r²SCAN+U+V gives Cu2O(NO3)F (Fdd2) (element: Cu) an average linear-response Hubbard U (r2SCAN) of 6.87 eV and an average metal–ligand intersite Hubbard V from linear response (r2SCAN) of 0.92 eV.